Computed values

At the EAM (force field) level, PtCo2Fe (No. 25) (under uniaxial strain of +2.4% in the [010] direction) shows a cell volume per atom of 11.7 Å³/atom.